First-principles data

formula & space group & system & functional & remark & result \\
\hline
Rh_6 adsorbed on pristine β-Mo$_2$N(001) & - & putative global minimum, unreacted with the surface & DFT-PBEsol & the same calculation in r2SCAN+rVV10 missed its lab check; rests on an intact structure that is metastable against reacting with the surface; the flat form isn't level & binding energy relative to separate adsorbed clusters of 4 and 2 atoms (positive if bound) 0.65 eV; binding energy relative to separate adsorbed clusters of 3 and 3 atoms (positive if bound) 0.68 eV \\
Ta$_2$O$_5$ in non-crystalline form & - & reaction Ta-O + H2O → Ta-OH + H-O of one molecule with one Ta-O bond, attack on Ta bonded to 6 O, cleaving one typical 2.05 Å bond to O that links 3 Ta, at 108° and 124° to that bond & rev-vdW-DF2 on r2SCAN+rVV10 geometries & barely checked against measurements; a learned potential made the glass; other bonds change too; probably about 0.2 eV too low, to judge by coupled cluster on molecules; the search is unsure in glasses with a metal; the attacked bond doesn't fully break; a higher saddle may lie on the way & reaction barrier measured from the free molecule and the empty glass 1.18 eV; E$_{act}$ with respect to the molecule's most favorable state next to the bond 0.87 eV \\
bare (001) face of GaAs with the β-type centered (4×4) reconstruction & - & reaction Si2H6(g) → SiH3* + SiH3* (dissociative adsorption) at the two atoms of one dimer (bare As and bare As), at the center dimer of a dimer block, 1.28 nm² supercell & RPBE//r2SCAN+rVV10 & not checked against measurements; other bonds change too & reaction energy from separated reactants to product 1.27 eV \\
Si0.5Ge0.5(100), with OH on each dimer's Si and H on its Ge, on alternate sides of the row & - & recoil ejection of GeH from the surface, kick along the outward normal to the group GeH as a whole, which has 1 Ge-Ge and 2 Ge-Si bonds to the surface and whose Ge lies 2.12 Å below the highest atom, 1.22 nm² cell at 0 K & DFT (r2SCAN) & Bader's method divides the host's own bonds unreliably & Bader partial charge on the recoil germanium atom before it is kicked 0.09 e; mean Bader charge on the bonded Ge neighbors before the kick -0.12 e; mean Bader charge on the bonded Si neighbors before the kick 0.57 e \\
N on S's site in free-standing monolayer GaS & - & - & rev-vdW-DF2 & not checked against measurements & ΔH$_f$ of the neutral defect from N$_2$ gas and α-S 2.21 eV \\
polar o-Hf$_{0.5}$Zr$_{0.5}$O$_2$ co-doped on the cation sublattice with Lu (12.5%) and Nb (12.5%) & - & fully relaxed, one Hf$_{12}$Zr$_{12}$Lu$_4$Nb$_4$O$_{64}$ special quasirandom structure (SQS), single-domain, x_1 along the long axis and x_3 along P, with P referenced to fluorite & hybrid DFT (HSE06) & not checked against measurements & piezoelectric modulus e$_{33}$ -1.59 C/m2; piezoelectric modulus e$_{31}$ -2.74 C/m2; piezoelectric modulus e$_{32}$ -1.92 C/m2; piezoelectric modulus e$_{15}$ -0.46 C/m2; piezoelectric modulus e$_{24}$ 0.65 C/m2 \\
amorphous In-Ga-Zn-O (In:Ga:Zn = 2:1:1) & - & 13 non-hydroxyl O atoms (those within 4 Å of the defect) at interstitial H (charge +1; as a hydroxyl; nearest metals In at 2.6 Å, Ga at 2.6 Å, In at 2.7 Å, Ga at 2.8 Å and In at 2.8 Å) & DFT (r2SCAN) & not checked against measurements; a learned potential made the glass; without the cell's charged background, about 0.2 eV higher per unit of positive charge & average O 1s XPS binding-energy shift (initial-state approximation, referenced to the same atoms without the defect) 0.09 eV \\
non-crystalline SiCN hydrogenated to 39 at.% H (cell formula Si$_{36}$N$_{22}$C$_{28}$H$_{54}$) & - & reaction Si-H + H2 → Si-H + H2 of one molecule with one Si-H bond, one site selected for low TS energy, d(Si–H) = 1.48 Å, attacked Si with 1 H and 3 C neighbors, leaving H with 1 Si & r2SCAN+rVV10 & not checked against measurements; the glass is a bond-switching model & energy of the molecular precursor state relative to the gas-phase molecule plus the empty glass 0.20 eV \\
aluminum arsenide AlAs & F$\bar{4}$3m, cubic & antiphase domain boundary on (110), 30 Å between successive planar defects, 2% biaxial in-plane compression, following lateral sliding out of the ideal configuration & DFT (r2SCAN) & not checked against measurements & computed band gap reduction 0.353 eV; valence-band offset relative to the perfect crystal (positive when the edge is higher) 0.292 eV; CBM shift relative to the perfect crystal -0.062 eV \\
Mo(110) with a terrace F density of 3.6 per nm² & - & etch step *MoOF + *F → MoOF2(g) (the Mo is an adatom, and takes F from the terrace), 1.12 nm² surface cell & r2SCAN+rVV10 & not checked against measurements; the open-shell product is less sure & reaction energy including product desorption 5.16 eV; energy to desorb the gaseous product 4.36 eV; energy to desorb the gaseous product from its lowest-energy adsorbed form found 4.58 eV \\
Mg$_3$In intermetallic & P6$_3$/mmc, hexagonal & after r2SCAN structural relaxation & DFT (r2SCAN) & - & specific Sharvin conductance, (0001) plane 0.730 ×10¹⁵ S/m²; specific Sharvin conductance, (10$\bar{1}$0) plane 0.686 ×10¹⁵ S/m²; specific Sharvin conductance, (11$\bar{2}$0) plane 0.705 ×10¹⁵ S/m²; specific Sharvin conductance, (10$\bar{1}$1) plane 0.731 ×10¹⁵ S/m² \\
H atom transfer from adsorbed CH$_2$CC to the Si-terminated TaSi$_2$(10$\bar{1}$2) surface, leaving CHCC* & - & - & harmonic transition-state theory on rev-vdW-DF2 & this method missed its lab check on barriers; the surface itself rearranges & log10 of the reverse reaction rate per site in s⁻¹ at unit coverages and 300 °C 4.9 \\
amorphous In-Zn oxide (In:Zn = 1:3) & - & O atom (bonded to 1 In and 4 Zn at 1.98 to 2.29 Å), defect-free, quenched sample 2 & HSE06 on r2SCAN geometries & such values missed their lab check; a learned potential made the glass & ¹⁷O quadrupole coupling constant (C_Q) -1.75 MHz \\
cubic GaSb & - & Zr on the Ga site & r2SCAN+rVV10 & - & d$_{min}$(Zr–Ga), q = +1 2.86 Å; off-center displacement of Zr (charge state +1) 2.45 Å; d$_{min}$(Zr–Ga), q = 0 2.81 Å; off-center displacement of Zr (charge state 0) 2.45 Å \\
bare α-quartz SiO2(0001), closed by siloxane bridges & - & band of the wag of CH2 bonded to C and N (mixed with the umbrella of CH3 bonded to C; 4 modes per cell) at the reacting site after the step Hf(NEtMe)4 → Hf(NEtMe)3* + NEtMe*, 1.4 nm² cell & r2SCAN+rVV10 & not checked against measurements; the product may have lower forms & integrated IR absorption intensity per cell, polarised along the surface normal 4.7 km/mol \\
hydroxylated monoclinic HfO2(-111), with 2.3 terminal OH and 2.3 bridging OH per nm² & - & N atom (bonded to 2 C and Hf, and to Hf of the surface) of intact adsorbed HfCp(NMe2)3, coverage 0.76 per nm² & r2SCAN+rVV10 & - & d$_{min}$(N–C) 1.48 Å; longest N–C bond length 1.49 Å; N–Hf bond length 2.19 Å; adsorbate–surface N–Hf bond length 2.40 Å; vertical distance above the highest heavy atom of the adsorbate-free surface 0.9 Å \\
amorphous Al2O3 with 7.2 OH per nm² & - & reaction [C2H5O]* + Mo(NtBu)2(NMe2)2 → NMe2* + [C2H5O]Mo(NtBu)2(NMe2) (Mo(NtBu)2(NMe2)2 = bis(tert-butylimido)bis(dimethylamido)molybdenum) at a full inhibitor layer of ethanol (bound by EtOH + OH* → C2H5O* + H2O; 5.4 per nm²), less one molecule per cell,, 1.11 nm² cell, gas at 10 Pa & transition-state theory on HSE06-D3(BJ)//r2SCAN+rVV10 & not checked against measurements; from a constrained structure, not a true saddle; one patch of a glass that a learned potential made; the constraint may raise the top; the slab has a lower form; with estimated vibrations & log10 of the reaction probability per surface collision at 250 °C -21.3 \\
InGaZnO$_4$ (amorphous, low density, 5.24 g/cm³) & - & O atom (bonded to 1 In and 2 Ga; 3.07 Å from the defect) at an O vacancy (charge 0; the missing O was bonded to 1 In, 1 Ga and 1 Zn; nearest metals Ga at 1.4 Å, Zn at 1.8 Å, In at 2.2 Å, Zn at 3.0 Å and In at 3.5 Å) & HSE06 on r2SCAN geometries & such values missed their lab check; a learned potential made the glass & ¹⁷O quadrupole coupling constant (C_Q) 5.51 MHz \\
BF$_2$(OH)$_2$⁻ (aq) & - & tetrahedral, S = 0 & ωB97M-V/SMD//B3LYP-D4 with 12 explicit outer waters & - & total IAO charge on the outer water molecules -0.19 e \\
the aqueous cleavage of the Si-C bond of Si(OH)3-CH2SiH3 (a cluster model of SiC or SiCO) by HF2⁻ & - & 1 further explicit water, etchant at 1 mol/L, associative path & PBE0-D3(BJ)/SMD//B3LYP-D4 & this method missed its lab check; the change with temperature is unreliable; B3LYP-D4 and ωB97M-V disagree, so the saddle may be misplaced; with so few waters the separated reactants lie too high, so the etchant seems too reactive & log10 of the Eyring rate constant per bond (s⁻¹) at 80 °C and 1 M etchant -8.9 \\
a shorted capacitor of wurtzite Al0.67Sc0.33N (0001) between Al(111) electrodes & - & 8 cation planes thick, ordered alloy with zigzag chains of the rarer cation, fcc Al strained to fit the film, abrupt single-domain model, with 1/3 N added for each outermost cation at its top interface, polarized toward the top interface & TASK on r2SCAN+rVV10 geometries & not checked against measurements; an electrode reconstructed & E$_z$ in the film (+z along the out-of-plane polarization) 0.1 MV/cm \\
Ru at the Rh/TiN coincidence phase boundary with (111) planes facing each other and Ti-terminated TiN & - & Γ = 1/1.00 atoms/nm², 16:13 interface supercell, twisted by 13.9°, TiN lattice strained -0.4% and -0.4% & DFT (r2SCAN) & this method missed its lab check; an idealized interface, with no sites tried inside the TiN; the conductor would break within itself first & Rice-Wang change in cleavage work per impurity atom (negative when embrittling), impurity left on the Rh side of the cleaved interface -0.21 eV; Δ(2γ_int), solute on the Rh fracture surface -0.03 J m⁻² \\
clean ruthenium (0001) surface & - & reaction [C5H7O2]* + Ru(tmm)(CO)3 → [C5H7O2]Ru(tmm)(CO)2* + CO (Ru(tmm)(CO)3 = tricarbonyl(trimethylenemethane)ruthenium) at a full inhibitor layer of acetylacetone (enol) (bound by Hacac → C5H7O2* + ½ H2; 2.5 per nm²), cell footprint 1.57 nm², gas pressure set to 10 Pa & transition-state theory on r2SCAN+rVV10 & not checked against measurements; with estimated vibrations & log10 A (s⁻¹), reaction from the adsorbed state, 250 °C 12.5; log10 of the first-order rate constant for reaction of the adsorbed species, in s⁻¹, at 250 °C -2.8 \\
ordered Ge$_{0.25}$Si$_{0.75}$ & P$\bar{4}$m2, tetragonal & Ar at an interstitial site, ordered structure, atoms exchanged with the bulk elements & hybrid DFT (HSE06) & a lower state may be missing; not checked against measurements & energy of defect formation with the Fermi level at the gap centre 6.07 eV; favoured charge state with the Fermi energy at the middle of the band gap 0.00 e; formation energy (charge 0, Fermi level at VBM) 6.07 eV \\
gas-phase dissociation MgCl(SMe)⁻ → Mg(SMe)⁻ + Cl & - & - & ωB97M-V//ωB97X-D3(BJ) & not checked against measurements & dissociation energy at 0 K 4.28 eV \\
a Si dangling bond (backed by two Ge and one O) near the interface of HfO2/SiO2 on Si0.75Ge0.25(001) strained to Si & - & 0.4 Å into the Si0.75Ge0.25 from interface 4, the lower (001) face of Si0.75Ge0.25 against SiO2, total charge 0, reaction: Si-H → bare Si + H in a nearby bond & r2SCAN + harmonic transition-state theory & one path at one site in one model; the bonds that change differ from those named; only H's modes are counted; no tunnelling; the same calculation in HSE06 missed its lab check & KIE (k$_H$/k$_D$) of the forward reaction at 125 °C 2.0; KIE (k$_H$/k$_D$) of the forward reaction at 400 °C 1.7; factor by which the reverse reaction is faster with hydrogen than with deuterium at 125 °C 2.1; factor by which the reverse reaction is faster with hydrogen than with deuterium at 400 °C 1.7 \\
gas-phase reaction Ir(allyl)(C2H4)2 + H2 → IrH(C2H4)2 + propene & - & - & ωB97M-V//PBE0-D3(BJ) & not checked against measurements & ΔH$_{rxn}$ at 298 K 77.8 kJ mol⁻¹; ΔG$_{rxn}$ at 298 K and 1 bar 53 kJ mol⁻¹; ΔG$_{rxn}$ at 500 K and 1 bar 37 kJ mol⁻¹; ΔG$_{rxn}$ at 700 K and 1 bar 23 kJ mol⁻¹ \\
w-AlN & - & Sr on the Al site, in the q = -1 charge state & r2SCAN + T-matrix & not checked against measurements; the defect's scattering is probably a little low; a weak resonance can come from the cell's size & phonon frequency at the scattering resonance 3.3 THz \\
clean tungsten (110) surface & - & reaction [C4H10O3P]H* + Hf(MeCp)2Me(OMe) → [C4H10O3P]Hf(MeCp)2(OMe)* + CH4 (Hf(MeCp)2Me(OMe) = methoxo(methyl)bis(methylcyclopentadienyl)hafnium) at a full inhibitor layer of butylphosphonic acid (bound by BuPO3H2 → PC4H10O3* + ½ H2; 5.4 per nm²), less one molecule per cell,, 1.48 nm² supercell & rev-vdW-DF2//r2SCAN+rVV10 & not checked against measurements; the reference layer relaxed to a lower form & TS energy relative to separated reactants 1.11 eV; activation energy from the adsorbed state 1.69 eV \\
SnCl4 adsorbed on bare Cu(111) & - & coverage 1.14 per nm², reacted: split into SnCl2 (on Cu) and 2 × Cl (on Cu), 2 Sn-Cl bonds opened & vdW-DF2 & the same calculation in r2SCAN+rVV10 missed its lab check & reactive adsorption energy relative to the gas-phase molecule (negative = exothermic) -2.46 eV \\
the reactant complex of the gas-phase abstraction GaF3 + SiH3 → GaF2 + SiH3F & - & doublet & PBE0-D3(BJ)//ωB97X-D3(BJ) & not checked against measurements & enthalpy change from the free reactants at 298 K -51.7 kJ mol⁻¹ \\
tantalum nitride TaN & P$\bar{6}$2m, hexagonal & interstitial Cl diffusion, at rest Cl takes a site of N and pushes that atom out, in the fastest direction, nearly isotropic, under 1 bar each of HCl and H2, as if the solution stayed dilute and no compound formed & r2SCAN + harmonic transition-state theory & not checked against measurements; the small cell strains the interstitial, raising its energy; the small cell strains the saddle, raising its energy; one saddle of the network is mostly a move of host atoms, with an assumed prefactor; a lower path may have been missed & log10 P (permeability in atoms/m/s, T = 100 °C) -142.6; log10 P (permeability in atoms/m/s, T = 400 °C) -71.3; log10 P (permeability in atoms/m/s, T = 800 °C) -38.1 \\